First-principles data

1. S1 Se1 W1, neutral S-site vacancy (site 2 of 3) in a sheet, 27-atom cell, from the pure elements: PET-OMat-S (machine-learned potential) formation energy 3.09 eV
2. Ag2 Hf1 S6 W1 (space group R3), neutral Li interstitial, 30-atom cell, from the pure elements: SevenNet-l3i5 (machine-learned potential) formation energy -1.98 eV
3. Rh3Pb2Se2 (space group R-3m), neutral Se vacancy, 28-atom cell, from the pure elements: DFT (PBEsol) formation energy 2.53 eV
4. marcasite-type ruthenium diphosphide (space group Pnnm), neutral P-site vacancy, 24-atom cell, P-rich: DFT (r2SCAN) formation energy 3.50 eV
5. Hf1 Nb2 O6 (space group P42/mnm), neutral Hf-site vacancy, 36-atom cell, from the pure elements: PET-OMat-S (machine-learned potential) formation energy 4.09 eV
6. Ge1 N4 Si2 (space group Pm), neutral N-site vacancy (site 4 of 8), 28-atom cell, from the pure elements: PET-OMat-S (machine-learned potential) formation energy 2.19 eV
7. Hg1 Zr3 (space group Pm-3n), neutral antisite Zr on the Hg sublattice, 32-atom cell, Hg-rich: MACE-MPA-0 (machine-learned potential) formation energy 1.41 eV
8. Al4 As1 P3 (space group Cm), neutral As-site vacancy, 32-atom cell, from the pure elements: DFT (PBEsol) formation energy 3.77 eV
9. Al5 In1 P6 (space group P3m1), neutral P-site vacancy (site 2 of 6), 48-atom cell, from the pure elements: PBE+D3(BJ) (remark: doubtful: it includes the strain energy of another functional's geometry) formation energy 4.11 eV
10. hcp palladium, neutral B interstitial, 36-atom cell, from the pure elements: DFT (PBEsol) formation energy -1.08 eV
11. Al1 Cu1 Ru1 (space group Fmmm), neutral antisite Ru on the Al sublattice, 24-atom cell, from the pure elements: DFT (PBE) formation energy 1.02 eV
12. In4GaP2Sb3 (space group Cm), neutral H interstitial, 30-atom cell, from the pure elements: DFT (PBEsol) (remark: doubtful: it includes the strain energy of another functional's geometry) formation energy 0.82 eV
13. O9 Pb3 Ti2 Zr1 (space group P4mm), neutral O-site vacancy (site 1 of 6), 30-atom cell, from the pure elements: DFT (PBE) formation energy 5.12 eV
14. GeS2 (space group I-42d), neutral Ge vacancy, 24-atom cell, Ge-rich: PET-OMat-S (machine-learned potential) formation energy 3.32 eV
15. Al6 N1 P5 (space group P31m), neutral Al-site vacancy (site 3 of 3), 36-atom cell, from the pure elements: DFT (LDA) (remark: doubtful: it includes the strain energy of another functional's geometry) formation energy 4.62 eV
16. Al3 In1 P2 Sb2 (space group P1), neutral antisite P on the Sb sublattice (next to 4 Al), 32-atom cell, from the pure elements: DFT (PBEsol) (remark: doubtful: it includes the strain energy of another functional's geometry) formation energy -0.42 eV